Computed values

With HSE, we obtain for the S_N-Zn_Al complex in AlN (aluminium nitride) an E_bind (> 0 is attractive) for EF at the VBM of 0.32 eV, an E_bind (> 0 is attractive) for EF at midgap of 1.02 eV, an E_bind (> 0 is attractive) for EF at the CBM of 0.71 eV and an E_bind (> 0 is attractive) for neutral pair from neutral constituents of 5.41 eV.

With CCSD(T) embedded in RPA+, we obtain for diffusion of interstitial Mn in zinc-blende boron nitride (q = 0, unpaired electrons: 1) (remark: If the spin changes on the way, to 3 unpaired electrons, the barrier in r2SCAN could be as low as 1.60 eV; If the spin changes on the way, to 3 unpaired electrons, the barrier in HSE06 could be as low as 1.38 eV; this method missed its lab check) a migration energy Em for 3D transport of 2.23 eV.

With r2SCAN+rVV10, we obtain for a (001) slab of SnHgCuAgSe4 [I-4] (top layer Hg (out of AgHg), then 2 Se) a workfunction of 3.78 eV.

With HSE, we obtain for the O_i-O_i complex in Si (elemental silicon) (remark: shallow levels aren't counted) an only stable charge state of 0 e.

Calculations on C migration by the interstitial mechanism in GaAs (zinc-blende, charge 0, unpaired electrons: 2) with RPA+ on HSE06's orbitals (remark: The search reached its limit of time before it had tried every likely hop, so a lower path is likelier than usual; If the spin changes on the way, to 0 unpaired electrons, the barrier in r2SCAN could be as low as 0.86 eV; If the spin changes on the way, to 0 unpaired electrons, the barrier in HSE06 could be as low as 0.87 eV) yield a migration energy Em for 3D transport of 1.12 eV.

With HSE, we obtain for a (110) slab of MnMg4Te4Se [I-4] (top layer half a plane of Mg, then Te, from the bulk band edges) an electron affinity χ of 3.13 eV.

Calculations on the (310) surface of Mg2NiIr5B2 [P4/mbm] (ending in Ni2Ir2B2 over Mg) with r²SCAN yield a workfunction of 4.83 eV.

With r2SCAN+rVV10, we obtain for a self-trapped electron in rock-salt RbH [Fm-3m] (remark: no self-trapped carrier was found) a polaron self-trapping energy of 0.00 eV.

With r²SCAN, we obtain for a (11-20) slab of Zn7CaO8 [P3m1] (top layer O, then Zn4O2 and, on the other side, top layer CaZn3O4, then O) an average surface energy of the two slab faces of 0.99 J m-2 and a tensile surface stress averaged over both faces and all in-plane directions of -0.1 N/m.

Calculations on the V_I defect in Pb(OH)I (lead hydroxide iodide) [Pnma] (Δμ from equilibrium with the host's decomposition products) with r2SCAN with HSE06 band edges yield a defect formation energy ΔHD,q (q = +1, EF = EV) of -1.32 eV, a defect formation energy ΔHD,q (q = 0, EF = EV) of 1.50 eV and a defect formation energy ΔHD,q (q = -1, EF = EV) of 4.66 eV.

Calculations on the F_Se defect in WSeS (tungsten sulfide selenide) [P-3m1] with DD-RSH-CAM yield a (+1/0) thermodynamic transition level above the valence band edge of 0.49 eV and a (+1/0) thermodynamic transition level below the conduction band edge of 0.92 eV.

Calculations on a (010) slab of SnLa2O2S3 [Pnma] (top layer half a plane of SnS, then S) with r²SCAN yield an occupied surface-state energy referenced to the valence band top of 0.44 eV and a mean in-plane tensile surface stress of 0.7 N/m.

With r²SCAN, we obtain for a (001) slab of Nb4SrO6 [P4/mmm] (top layer 2 O, then Nb) a workfunction of 2.97 eV.

With HSE, we obtain for the (112) surface of Cu2CoSnSe4 [I-42m] (ending in 0.5 Se (out of 3 Se) over Cu2CoSn, from the bulk band edges) an electron affinity χ of 4.22 eV.

With r2SCAN with HSE06 band edges, we obtain for La on Ba's site in Ba2YTaO6 [I4/m] (remark: further charges may be stable) a N_unpaired (q = +1) of 0.00 and a N_unpaired (q = 0) of 1.

With r2SCAN with HSE06 band edges, we obtain for the H_i defect in Cs2SO4 (cesium sulphate) [Pnma] (optimal growth conditions for forming the defect) a formation energy ΔEf with the Fermi level at the center of the bandgap of 1.89 eV.